1. RuFeMg2As2 in C2/m, no. 12: r2SCAN meta-GGA single-crystal elastic constant C46 3.3 GPa
2. Zn9Ru2Y3 in Immm, no. 71: r2SCAN meta-GGA single-crystal elastic constant C44 18.2 GPa, single-crystal elastic constant C55 50.9 GPa, single-crystal elastic constant C66 58.2 GPa
3. NH4C2HO4 in P21/c: r2SCAN+rVV10 single-crystal elastic constant C44 8.6 GPa, single-crystal elastic constant C55 21.9 GPa, single-crystal elastic constant C66 10.1 GPa, single-crystal elastic constant C15 13.4 GPa, single-crystal elastic constant C25 9.5 GPa, single-crystal elastic constant C35 17.0 GPa
4. Al4SnSe7 in Pc: r2SCAN+rVV10 single-crystal elastic constant C44 16.7 GPa, single-crystal elastic constant C55 11.0 GPa, single-crystal elastic constant C66 13.9 GPa, single-crystal elastic constant C15 -0.1 GPa, single-crystal elastic constant C25 -0.5 GPa, single-crystal elastic constant C35 -4.0 GPa
5. Cu3KP3O8F6 in C2/c, no. 15: r2SCAN meta-GGA single-crystal elastic constant C44 20.6 GPa, single-crystal elastic constant C55 14.9 GPa, single-crystal elastic constant C66 11.9 GPa, single-crystal elastic constant C15 6.4 GPa, single-crystal elastic constant C25 3.3 GPa, single-crystal elastic constant C35 -1.0 GPa
6. SnGaIrCa in C2/m, no. 12: r2SCAN meta-GGA single-crystal elastic constant C11 106 GPa, single-crystal elastic constant C12 41.9 GPa, single-crystal elastic constant C13 37.5 GPa, single-crystal elastic constant C22 158 GPa, single-crystal elastic constant C23 86.6 GPa, single-crystal elastic constant C33 116 GPa
7. Pd5SbAs in P4/mmm, no. 123: r2SCAN meta-GGA single-crystal elastic constant C11 199 GPa, single-crystal elastic constant C12 132 GPa, single-crystal elastic constant C13 134 GPa, single-crystal elastic constant C33 199 GPa, single-crystal elastic constant C44 44.1 GPa, single-crystal elastic constant C66 6.8 GPa
8. 8H-SiC: r2SCAN meta-GGA single-crystal elastic constant C11 522 GPa, single-crystal elastic constant C12 111 GPa, single-crystal elastic constant C13 52.1 GPa, single-crystal elastic constant C33 575 GPa, single-crystal elastic constant C44 176 GPa
9. GaIr3La2 in R-3m, no. 166: r2SCAN meta-GGA single-crystal elastic constant C11 246 GPa, single-crystal elastic constant C12 84.6 GPa, single-crystal elastic constant C13 114 GPa, single-crystal elastic constant C33 258 GPa, single-crystal elastic constant C44 23.5 GPa, single-crystal elastic constant C14 1.6 GPa
10. Al2Cs2Si3O10 in Fdd2, no. 43: r2SCAN meta-GGA single-crystal elastic constant C11 46.1 GPa, single-crystal elastic constant C12 23.5 GPa, single-crystal elastic constant C13 10.9 GPa, single-crystal elastic constant C22 51.3 GPa, single-crystal elastic constant C23 12.0 GPa, single-crystal elastic constant C33 96.0 GPa
11. C24H16N2 in Cm: r2SCAN+rVV10 single-crystal elastic constant C11 27.1 GPa, single-crystal elastic constant C12 12.1 GPa, single-crystal elastic constant C13 10.1 GPa, single-crystal elastic constant C22 26.0 GPa, single-crystal elastic constant C23 8.1 GPa, single-crystal elastic constant C33 15.7 GPa
12. AlAgLa in Imm2, no. 44: r2SCAN meta-GGA single-crystal elastic constant C44 24.3 GPa, single-crystal elastic constant C55 41.1 GPa, single-crystal elastic constant C66 18.4 GPa
13. skutterudite Ru4PrSb12: r2SCAN meta-GGA single-crystal elastic constant C11 206 GPa, single-crystal elastic constant C12 52.7 GPa, single-crystal elastic constant C44 44.0 GPa
14. C22H4F8O2 in P-1, no. 2: r2SCAN+rVV10 single-crystal elastic constant C45 -1.7 GPa, single-crystal elastic constant C46 -4.2 GPa, single-crystal elastic constant C56 -0.3 GPa
15. Pd2In2O7 in Fd-3m: r2SCAN meta-GGA single-crystal elastic constant C11 365 GPa, single-crystal elastic constant C12 137 GPa, single-crystal elastic constant C44 99.5 GPa
16. C14H12N2O8 in P-1, no. 2: r2SCAN+rVV10 single-crystal elastic constant C24 32.7 GPa, single-crystal elastic constant C25 18.0 GPa, single-crystal elastic constant C26 34.8 GPa, single-crystal elastic constant C34 4.5 GPa, single-crystal elastic constant C35 0.2 GPa, single-crystal elastic constant C36 14.9 GPa
17. NaSiBO4 in P63: r2SCAN meta-GGA single-crystal elastic constant C11 207 GPa, single-crystal elastic constant C12 54.9 GPa, single-crystal elastic constant C13 33.6 GPa, single-crystal elastic constant C33 182 GPa, single-crystal elastic constant C44 70.2 GPa
18. Ag3(AsF6)F6 in P-1: r2SCAN meta-GGA single-crystal elastic constant C44 8.1 GPa, single-crystal elastic constant C55 7.6 GPa, single-crystal elastic constant C66 18.3 GPa, single-crystal elastic constant C14 1.0 GPa, single-crystal elastic constant C15 -3.1 GPa, single-crystal elastic constant C16 0.3 GPa
19. ZnMn8Nb3 in Cm, no. 8: r2SCAN meta-GGA single-crystal elastic constant C44 73.8 GPa, single-crystal elastic constant C55 67.4 GPa, single-crystal elastic constant C66 88.4 GPa, single-crystal elastic constant C15 -4.2 GPa, single-crystal elastic constant C25 7.4 GPa, single-crystal elastic constant C35 7.0 GPa
20. IrCu2O6 in Pnnm, no. 58: r2SCAN meta-GGA single-crystal elastic constant C11 122 GPa, single-crystal elastic constant C12 58.0 GPa, single-crystal elastic constant C13 100 GPa, single-crystal elastic constant C22 201 GPa, single-crystal elastic constant C23 105 GPa, single-crystal elastic constant C33 328 GPa
21. C6H10Ag2I2N2S2 in P-1: r2SCAN+rVV10 single-crystal elastic constant C24 2.8 GPa, single-crystal elastic constant C25 0.0 GPa, single-crystal elastic constant C26 0.5 GPa, single-crystal elastic constant C34 3.5 GPa, single-crystal elastic constant C35 3.9 GPa, single-crystal elastic constant C36 1.2 GPa
22. V2NaO4 in C2/c, no. 15: r2SCAN+U single-crystal elastic constant C44 111 GPa, single-crystal elastic constant C55 31.3 GPa, single-crystal elastic constant C66 12.9 GPa, single-crystal elastic constant C15 -9.2 GPa, single-crystal elastic constant C25 -15.8 GPa, single-crystal elastic constant C35 -62.7 GPa
23. CuAsTe in Pnma: r2SCAN meta-GGA single-crystal elastic constant C44 31.5 GPa, single-crystal elastic constant C55 34.2 GPa, single-crystal elastic constant C66 16.3 GPa
24. In2Te3O9 in Pnma, no. 62: r2SCAN meta-GGA single-crystal elastic constant C44 28.6 GPa, single-crystal elastic constant C55 37.7 GPa, single-crystal elastic constant C66 22.3 GPa
25. Al5Rh2La in Immm, no. 71: r2SCAN meta-GGA single-crystal elastic constant C11 159 GPa, single-crystal elastic constant C12 72.9 GPa, single-crystal elastic constant C13 53.9 GPa, single-crystal elastic constant C22 180 GPa, single-crystal elastic constant C23 83.9 GPa, single-crystal elastic constant C33 134 GPa
26. In4Pt2LaCa in Amm2, no. 38: r2SCAN meta-GGA single-crystal elastic constant C11 102 GPa, single-crystal elastic constant C12 79.6 GPa, single-crystal elastic constant C13 57.4 GPa, single-crystal elastic constant C22 136 GPa, single-crystal elastic constant C23 59.2 GPa, single-crystal elastic constant C33 107 GPa
27. PrCuPb in P63/mmc: r2SCAN meta-GGA single-crystal elastic constant C11 146 GPa, single-crystal elastic constant C12 53.6 GPa, single-crystal elastic constant C13 43.9 GPa, single-crystal elastic constant C33 80.8 GPa, single-crystal elastic constant C44 47.2 GPa
28. ZnRh3Ca3 in Cmcm, no. 63: r2SCAN meta-GGA single-crystal elastic constant C11 112 GPa, single-crystal elastic constant C12 43.5 GPa, single-crystal elastic constant C13 50.8 GPa, single-crystal elastic constant C22 100 GPa, single-crystal elastic constant C23 60.7 GPa, single-crystal elastic constant C33 113 GPa
29. RhMgSrBa in R3m, no. 160: r2SCAN+rVV10 single-crystal elastic constant C11 39.0 GPa, single-crystal elastic constant C12 30.5 GPa, single-crystal elastic constant C13 9.3 GPa, single-crystal elastic constant C33 21.6 GPa, single-crystal elastic constant C44 4.1 GPa, single-crystal elastic constant C14 1.4 GPa
30. Sc3YS6 in P21/m, no. 11: r2SCAN meta-GGA single-crystal elastic constant C11 120 GPa, single-crystal elastic constant C12 39.5 GPa, single-crystal elastic constant C13 63.1 GPa, single-crystal elastic constant C22 155 GPa, single-crystal elastic constant C23 56.9 GPa, single-crystal elastic constant C33 156 GPa
31. Pt7Ca10Ge3 in P63/mcm, no. 193: r2SCAN meta-GGA single-crystal elastic constant C11 108 GPa, single-crystal elastic constant C12 55.2 GPa, single-crystal elastic constant C13 50.1 GPa, single-crystal elastic constant C33 134 GPa, single-crystal elastic constant C44 19.2 GPa
32. I-AuBr: r2SCAN+rVV10 single-crystal elastic constant C11 27.0 GPa, single-crystal elastic constant C12 13.9 GPa, single-crystal elastic constant C13 18.6 GPa, single-crystal elastic constant C33 45.3 GPa, single-crystal elastic constant C44 0.3 GPa, single-crystal elastic constant C66 0.6 GPa